Computed values

formula  space group  case  theory  remark  result
sapphire (aluminium oxide)  -  Hf_Al-Ca_Al pair, in its lowest form at each charge  DD-r2SCAN  not checked against measurements  minimum principal component of the elastic dipole tensor for q = 0 (positive = expansive) 28.9 eV; middle principal value of the elastic dipole tensor Pij at q = 0 (positive = expands the crystal) 43.2 eV; maximum eigenvalue of the elastic dipole tensor Pij for q = 0 (positive = expansive) 43.2 eV
rutile stannic oxide  P4₂/mnm  Agᵢ, in the lowest form on its migration path  r²SCAN  the supercell may bias an open shell's anisotropy; not checked against measurements  P_min (q = +2, EF at VBM), lowest principal value of the elastic dipole tensor Pij (P > 0 for expansion) 12.7 eV; intermediate principal value of the elastic dipole tensor (positive = expansive) for charge state +2, Fermi level at the VBM 17.1 eV; most positive principal value of the elastic dipole tensor for charge state +2, Fermi level pinned at the VBM (positive for an expansive defect) 22.3 eV
bixbyite yttrium(III) oxide  -  Oᵢ-Si_Y pair, in its lowest form at each charge  HSE06  not checked against measurements  P_min (q = +1, EF at VBM), lowest principal value of the elastic dipole tensor Pij (P > 0 for expansion) -6.8 eV; intermediate principal value of the elastic dipole tensor (positive = expansive) for charge state +1, Fermi level at the VBM -2.6 eV; most positive principal value of the elastic dipole tensor for charge state +1, Fermi level pinned at the VBM (positive for an expansive defect) 0.9 eV
gallium(III) antimonide-I  -  V_Sb-Si_Sb pair, in its lowest form at each charge  r²SCAN  not checked against measurements  P_min (q = +2, EF at VBM), lowest principal value of the elastic dipole tensor Pij (P > 0 for expansion) 4.2 eV; intermediate principal value of the elastic dipole tensor (positive = expansive) for charge state +2, Fermi level at the VBM 4.2 eV; most positive principal value of the elastic dipole tensor for charge state +2, Fermi level pinned at the VBM (positive for an expansive defect) 5.0 eV
alpha-quartz SiO2  P3221  Ge on Si's site next to S on O's site, in its lowest form at each charge  HSE06  not checked against measurements  minimum principal component of the elastic dipole tensor for q = 0 (positive = expansive) 0.6 eV; middle principal value of the elastic dipole tensor Pij at q = 0 (positive = expands the crystal) 3.5 eV; maximum eigenvalue of the elastic dipole tensor Pij for q = 0 (positive = expansive) 9.8 eV
CuAu-I ordered InGaAs2  P-4m2  interstitial vanadium (V, which isn't a vacancy), an ordered alloy, in the lowest form on its migration path  HSE06  not checked against measurements  P_min (q = +2, EF at VBM), lowest principal value of the elastic dipole tensor Pij (P > 0 for expansion) 1.3 eV; intermediate principal value of the elastic dipole tensor (positive = expansive) for charge state +2, Fermi level at the VBM 5.6 eV; most positive principal value of the elastic dipole tensor for charge state +2, Fermi level pinned at the VBM (positive for an expansive defect) 7.4 eV
Si2N2O  Cmc21  N on O's site next to interstitial H, in its lowest form at each charge  HSE06  the pair may not be bound; not checked against measurements  P_min (q = -2, EF at VBM), lowest principal value of the elastic dipole tensor Pij (P > 0 for expansion) 3.5 eV; intermediate principal value of the elastic dipole tensor (positive = expansive) for charge state -2, Fermi level at the VBM 7.5 eV; most positive principal value of the elastic dipole tensor for charge state -2, Fermi level pinned at the VBM (positive for an expansive defect) 20.9 eV
o-hafnium dioxide  Pca2₁  Ta_Hf-Sc_Hf pair, in its lowest form at each charge  DD-r2SCAN  the supercell may bias an open shell's anisotropy; not checked against measurements  P_min (q = +1, EF at VBM), lowest principal value of the elastic dipole tensor Pij (P > 0 for expansion) -8.6 eV; intermediate principal value of the elastic dipole tensor (positive = expansive) for charge state +1, Fermi level at the VBM -2.5 eV; most positive principal value of the elastic dipole tensor for charge state +1, Fermi level pinned at the VBM (positive for an expansive defect) -0.4 eV
zincblende indium(III) phosphide  -  Sn_In-P_In pair, in its lowest form at each charge  r²SCAN  -  P_min (q = +1, EF at VBM), lowest principal value of the elastic dipole tensor Pij (P > 0 for expansion) -7.2 eV; intermediate principal value of the elastic dipole tensor (positive = expansive) for charge state +1, Fermi level at the VBM -7.1 eV; most positive principal value of the elastic dipole tensor for charge state +1, Fermi level pinned at the VBM (positive for an expansive defect) 2.4 eV
hexagonal lanthanum(III) oxide  P3̄m1  Ge_La-Ge_La pair, in its lowest form at each charge  HSE06  not checked against measurements  P_min (q = -2, EF at VBM), lowest principal value of the elastic dipole tensor Pij (P > 0 for expansion) 2.9 eV; intermediate principal value of the elastic dipole tensor (positive = expansive) for charge state -2, Fermi level at the VBM 9.6 eV; most positive principal value of the elastic dipole tensor for charge state -2, Fermi level pinned at the VBM (positive for an expansive defect) 15.9 eV
cubic scandium(III) oxide  -  Snᵢ, in the lowest form on its migration path  r²SCAN  a rival form or path lies close; not checked against measurements  P_min (q = +4, EF at VBM), lowest principal value of the elastic dipole tensor Pij (P > 0 for expansion) 15.7 eV; intermediate principal value of the elastic dipole tensor (positive = expansive) for charge state +4, Fermi level at the VBM 17.3 eV; most positive principal value of the elastic dipole tensor for charge state +4, Fermi level pinned at the VBM (positive for an expansive defect) 21.2 eV
ordered Hf₀.₅Zr₀.₅O₂  Pc  Ti_Hf-La_Hf pair, an ordered alloy, in its lowest form at each charge  DD-r2SCAN  not checked against measurements  P_min (q = -1, EF at VBM), lowest principal value of the elastic dipole tensor Pij (P > 0 for expansion) 11.5 eV; intermediate principal value of the elastic dipole tensor (positive = expansive) for charge state -1, Fermi level at the VBM 14.0 eV; most positive principal value of the elastic dipole tensor for charge state -1, Fermi level pinned at the VBM (positive for an expansive defect) 23.4 eV
4H-carborundum  -  Cᵢ-Ti_Si pair, in its lowest form at each charge  r²SCAN  not checked against measurements  P_min (q = +2, EF at VBM), lowest principal value of the elastic dipole tensor Pij (P > 0 for expansion) 0.3 eV; intermediate principal value of the elastic dipole tensor (positive = expansive) for charge state +2, Fermi level at the VBM 27.9 eV; most positive principal value of the elastic dipole tensor for charge state +2, Fermi level pinned at the VBM (positive for an expansive defect) 35.2 eV
diamond cubic elemental silicon  -  C_Si-Bi_Si pair, in its lowest form at each charge  DD-r2SCAN  -  P_min (q = +1, EF at VBM), lowest principal value of the elastic dipole tensor Pij (P > 0 for expansion) -5.4 eV; intermediate principal value of the elastic dipole tensor (positive = expansive) for charge state +1, Fermi level at the VBM -5.4 eV; most positive principal value of the elastic dipole tensor for charge state +1, Fermi level pinned at the VBM (positive for an expansive defect) -2.7 eV
magnesia  Fm3̄m  V_O-Ti_Mg pair, in its lowest form at each charge  r²SCAN  the supercell may bias an open shell's anisotropy; not checked against measurements  P_min (q = +1, EF at VBM), lowest principal value of the elastic dipole tensor Pij (P > 0 for expansion) 2.0 eV; intermediate principal value of the elastic dipole tensor (positive = expansive) for charge state +1, Fermi level at the VBM 4.4 eV; most positive principal value of the elastic dipole tensor for charge state +1, Fermi level pinned at the VBM (positive for an expansive defect) 4.6 eV
monoclinic zirconium oxide  -  Sc_Zr-Cl_O pair, in its lowest form at each charge  HSE06  the supercell may bias an open shell's anisotropy; unreliable, as a carrier is only weakly bound; not checked against measurements  P_min (q = -1, EF at VBM), lowest principal value of the elastic dipole tensor Pij (P > 0 for expansion) 2.5 eV; intermediate principal value of the elastic dipole tensor (positive = expansive) for charge state -1, Fermi level at the VBM 10.2 eV; most positive principal value of the elastic dipole tensor for charge state -1, Fermi level pinned at the VBM (positive for an expansive defect) 19.0 eV
bixbyite indium sesquioxide  -  V_In-Ga_In pair, in its lowest form at each charge  r²SCAN  not checked against measurements  P_min (q = -3, EF at VBM), lowest principal value of the elastic dipole tensor Pij (P > 0 for expansion) -2.5 eV; intermediate principal value of the elastic dipole tensor (positive = expansive) for charge state -3, Fermi level at the VBM -1.3 eV; most positive principal value of the elastic dipole tensor for charge state -3, Fermi level pinned at the VBM (positive for an expansive defect) 4.3 eV
wurtzite GaN  P63mc  Li on Ga's site next to S on N's site, in its lowest form at each charge  HSE06  not checked against measurements  P_min (q = +1, EF at VBM), lowest principal value of the elastic dipole tensor Pij (P > 0 for expansion) 10.1 eV; intermediate principal value of the elastic dipole tensor (positive = expansive) for charge state +1, Fermi level at the VBM 17.9 eV; most positive principal value of the elastic dipole tensor for charge state +1, Fermi level pinned at the VBM (positive for an expansive defect) 19.5 eV
β-gallia  -  Li_Ga-Be_Ga pair, in its lowest form at each charge  r²SCAN  the supercell may bias an open shell's anisotropy; not checked against measurements  P_min (q = -2, EF at VBM), lowest principal value of the elastic dipole tensor Pij (P > 0 for expansion) -6.6 eV; intermediate principal value of the elastic dipole tensor (positive = expansive) for charge state -2, Fermi level at the VBM -3.9 eV; most positive principal value of the elastic dipole tensor for charge state -2, Fermi level pinned at the VBM (positive for an expansive defect) -0.9 eV
ZnTe  F-43m  Al on Zn's site next to Al on Zn's site, in its lowest form at each charge  HSE06  not checked against measurements  minimum principal component of the elastic dipole tensor for q = 0 (positive = expansive) -0.7 eV; middle principal value of the elastic dipole tensor Pij at q = 0 (positive = expands the crystal) 2.0 eV; maximum eigenvalue of the elastic dipole tensor Pij for q = 0 (positive = expansive) 4.2 eV
wurtzite aluminium nitride  -  Li_Al-Ge_Al pair, in its lowest form at each charge  HSE06  the spin is unsure; not checked against measurements  P_min (q = +1, EF at VBM), lowest principal value of the elastic dipole tensor Pij (P > 0 for expansion) 1.9 eV; intermediate principal value of the elastic dipole tensor (positive = expansive) for charge state +1, Fermi level at the VBM 5.5 eV; most positive principal value of the elastic dipole tensor for charge state +1, Fermi level pinned at the VBM (positive for an expansive defect) 10.9 eV
hafnium orthosilicate  I4₁/amd  Hᵢ-La_Hf pair, in its lowest form at each charge  HSEsol  not checked against measurements  minimum principal component of the elastic dipole tensor for q = 0 (positive = expansive) 24.3 eV; middle principal value of the elastic dipole tensor Pij at q = 0 (positive = expands the crystal) 27.0 eV; maximum eigenvalue of the elastic dipole tensor Pij for q = 0 (positive = expansive) 32.0 eV
zincblende boron nitride  -  Hᵢ-Be_B pair, in its lowest form at each charge  DD-r2SCAN  not checked against measurements  minimum principal component of the elastic dipole tensor for q = 0 (positive = expansive) 7.8 eV; middle principal value of the elastic dipole tensor Pij at q = 0 (positive = expands the crystal) 13.3 eV; maximum eigenvalue of the elastic dipole tensor Pij for q = 0 (positive = expansive) 18.0 eV
argutite (germanium oxide)  -  Rh_Ge, in its lowest form at each charge  HSE06  not checked against measurements  P_min (q = -1, EF at VBM), lowest principal value of the elastic dipole tensor Pij (P > 0 for expansion) 4.8 eV; intermediate principal value of the elastic dipole tensor (positive = expansive) for charge state -1, Fermi level at the VBM 9.2 eV; most positive principal value of the elastic dipole tensor for charge state -1, Fermi level pinned at the VBM (positive for an expansive defect) 12.7 eV